Computed values

crystal  space group  case  functional  remark  result
NbN  P-6m2  Cl trapped at a vacancy of N, Cl next to 6 Nb and 8 N, including the vacancy's formation, Cl taken from HCl with release of H2, removed N referred to the pure element  PBEsol on rescaled r²SCAN geometries  not checked against measurements  solution energy without ZPE correction 5.24 eV; energy of dissolution (r2SCAN ZPVE included) 5.27 eV
WC  P-6m2  interstitial Cl, most stable site, Cl taken from HCl with release of H2  RPBE on rescaled r²SCAN geometries  not checked against measurements; the small cell strains the interstitial, raising its energy  solution energy without ZPE correction 9.68 eV; energy of dissolution (r2SCAN ZPVE included) 9.71 eV
ZrSiO4 in the amorphous state  -  one triplet O2 molecule, at the minimum-energy site of one simulation cell, centre 2.66 Å from the closest atom of the guest-free glass, closest contact O···O = 2.78 Å  PBE0-D3(BJ) on r²SCAN+rVV10 geometries  not checked against measurements; a learned potential made the glass; bonds of the glass change; the search can miss sites where the gas takes an electron or reacts  E_sol (vs. free gas, < 0 if bound) 0.06 eV
W  Im-3m  Os_W defect  r²SCAN  not checked against measurements  solution energy of Os relative to bulk Os 0.76 eV
AuAl2  Fm-3m  Pd on Al's site, rich limits set by the pure elements or spontaneous vacancies, ignoring other compounds  PBEsol on r²SCAN geometries  not checked against measurements  solution energy of Pd under Au-rich conditions, relative to bulk Pd -0.18 eV; solution energy of Pd under Al-rich conditions, relative to bulk Pd 0.49 eV
TiN  Fm-3m  Sn_Ti defect, rich limits from the elemental reference phases or the onset of spontaneous vacancy formation, neglecting secondary compound phases  PBEsol on r²SCAN geometries  not checked against measurements  solution energy of Sn under Ti-rich conditions, relative to bulk Sn 5.82 eV; solution energy of Sn under N-rich conditions, relative to bulk Sn 3.28 eV
Ta5N6  P63/mcm  Sn_i defect  optB86b-vdW on r²SCAN geometries  not checked against measurements; it pushes an atom of Ta off its site  solution energy of Sn relative to bulk Sn 5.78 eV
AlTi2C  P63/mmc  Ca_Ti defect  PBEsol on r²SCAN geometries  not checked against measurements  dissolution energy of Ca with elemental bulk Ca and Ti as reference states 3.29 eV
extra Mg atom in borosilicate glass with four B to 15 Si  -  net charge +2, Fermi energy at midgap, cell average over ground-state sites  r²SCAN  not checked against measurements; the glass is a bond-switching model  solution energy relative to bulk Mg 0.20 eV; insertion energy relative to an isolated Mg atom -1.51 eV
W2C  P-31m  Sb_i defect  RPBE on r²SCAN geometries  not checked against measurements; a lower, disordered structure isn't counted  solution energy of Sb relative to bulk Sb 8.40 eV
Ta2N  P-31m  Mo_i defect  PBEsol on r²SCAN geometries  not checked against measurements  solution energy of Mo relative to bulk Mo 7.22 eV
TaN  P-62m  S trapped at a vacancy of N, S coordinated by 5 Ta and 2 N, vacancy formation energy included, S referenced to S2 gas and removed N to elemental N  RPBE on rescaled r²SCAN geometries  not checked against measurements  solution energy without ZPE correction 3.19 eV; energy of dissolution (r2SCAN ZPVE included) 3.26 eV
NbSi2  P6222  Os_Nb defect, rich limits from the elemental reference phases or the onset of spontaneous vacancy formation, neglecting secondary compound phases  optB86b-vdW on r²SCAN geometries  not checked against measurements  solution energy of Os under Nb-rich conditions, relative to bulk Os 1.28 eV; solution energy of Os under Si-rich conditions, relative to bulk Os -0.31 eV
an extra W atom in hydrogenated amorphous silicon carbonitride (SiCN:H) with 21% H  -  charge 0, mean over cells' lowest sites  r²SCAN  not checked against measurements; the glass is a bond-switching model; the guest binds to a flaw of the glass in some cells; the glass settled further in some cells  solution energy relative to bulk W 1.07 eV; insertion energy relative to an isolated W atom -6.86 eV
RhAl  Pm-3m  In on Rh's site  RPBE on r²SCAN geometries  not checked against measurements; may not be converged with the cell's size  dissolution energy of In with elemental bulk In and Rh as reference states 4.36 eV
NiSi2  Fm-3m  Nb_i defect  RPBE on r²SCAN geometries  not checked against measurements  solution energy of Nb relative to bulk Nb -0.08 eV
Ta  P42/mnm  S trapped at a vacancy, the lowest of the inequivalent Ta sites, S next to 8 Ta, including the vacancy's formation, S taken from S2 gas  r²SCAN+rVV10 on rescaled r²SCAN geometries  not checked against measurements  solution energy without ZPE correction -1.40 eV; energy of dissolution (r2SCAN ZPVE included) -1.38 eV
AlRu  Pm-3m  Ir_Al defect, rich limits from the elemental reference phases or the onset of spontaneous vacancy formation, neglecting secondary compound phases  PBEsol on r²SCAN geometries  not checked against measurements  solution energy of Ir under Ru-rich conditions, relative to bulk Ir 0.88 eV; solution energy of Ir under Al-rich conditions, relative to bulk Ir 2.14 eV
Re  P63/mmc  F trapped at a vacancy, relative to the vacancy-free host, F adjacent to 3 Re, HF as F source and H2 as by-product  r²SCAN  not checked against measurements  solution energy without ZPE correction 4.28 eV; dissolution energy including zero-point vibrational energy 4.23 eV
additional cobalt atom in the amorphous Ta3N5 matrix  -  net charge +2, Fermi energy at midgap, cell average over ground-state sites  r²SCAN+rVV10 on r²SCAN geometries  not checked against measurements; a learned potential made the glass; the glass settled further in some cells  solution energy relative to bulk Co -1.10 eV; insertion energy relative to an isolated Co atom -5.99 eV
additional rhodium atom in the amorphous GeO2 matrix  -  net charge +3, Fermi energy at midgap, cell average over ground-state sites  PBEsol on r²SCAN geometries  not checked against measurements; a learned potential made the glass  solution energy relative to bulk Rh 4.16 eV; insertion energy relative to an isolated Rh atom -2.51 eV
Mo2C  Pbcn  S trapped at a vacancy of C, S neighboring 6 Mo, incl. C vacancy formation, μ_S from H2S with H2 as product, μ_C from pure C  r²SCAN  not checked against measurements  solution energy without ZPE correction 2.15 eV; dissolution energy including zero-point vibrational energy 2.09 eV
additional cobalt atom in the amorphous Hf2Si2O5N2 matrix  -  net charge +2, Fermi energy at midgap, cell average over ground-state sites  r²SCAN+rVV10 on r²SCAN geometries  not checked against measurements; a learned potential made the glass  solution energy relative to bulk Co 1.15 eV; insertion energy relative to an isolated Co atom -3.75 eV
an extra Cr atom in amorphous Si3N4  -  charge +1, Fermi level at mid-gap, mean over cells' lowest sites  r²SCAN+rVV10 on r²SCAN geometries  not checked against measurements; a learned potential made the glass; the guest binds to a flaw of the glass in some cells; the glass settled further in some cells  solution energy relative to bulk Cr 0.92 eV; insertion energy relative to an isolated Cr atom -2.83 eV
Ta4N5  I4/m  Li_Ta defect  PBEsol on r²SCAN geometries  not checked against measurements  dissolution energy of Li with elemental bulk Li and Ta as reference states 0.76 eV
IrSi  Pnma  Be_Si defect  r²SCAN  not checked against measurements  dissolution energy of Be with elemental bulk Be and Si as reference states 1.22 eV
MoN  Pnma  Nb_i defect  r²SCAN  not checked against measurements; the perfect host can distort, which makes this less sure; it pushes an atom of Mo off its site  solution energy of Nb relative to bulk Nb 6.92 eV
Ru2Al3  I4/mmm  C trapped at a vacancy of Ru, C next to 4 Ru and 1 Al, one Al atom moved from its own site to a site of Ru, including the vacancy's formation, C taken from CH4 with release of H2, removed Ru referred to the pure element  PBEsol on rescaled r²SCAN geometries  not checked against measurements  solution energy without ZPE correction 4.84 eV; energy of dissolution (r2SCAN ZPVE included) 4.28 eV
additional manganese atom in the amorphous HfO2 matrix  -  net charge +1, Fermi energy at midgap, cell average over ground-state sites  PBEsol on r²SCAN geometries  not checked against measurements; a learned potential made the glass; an electronic state is unsure; the glass settled further in some cells; charge or spin leaves the guest in some cells; this method may prefer other sites  solution energy relative to bulk Mn 0.95 eV; insertion energy relative to an isolated Mn atom -3.60 eV
V2N  P-31m  Re on V's site  RPBE on r²SCAN geometries  not checked against measurements  dissolution energy of Re with elemental bulk Re and V as reference states 1.68 eV
an extra Bi atom in amorphous La2O3  -  charge -1, Fermi level at mid-gap, mean over cells' lowest sites  DD-PBE0 on r²SCAN geometries  not checked against measurements; a learned potential made the glass; the glass settled further in some cells; this method may prefer other sites  insertion energy relative to an isolated Bi atom -1.25 eV
TiSi2  Cmcm  Al on Ti's site, rich limits set by the pure elements or spontaneous vacancies, ignoring other compounds  r²SCAN  not checked against measurements  solution energy of Al under Ti-rich conditions, relative to bulk Al 3.59 eV; solution energy of Al under Si-rich conditions, relative to bulk Al 2.18 eV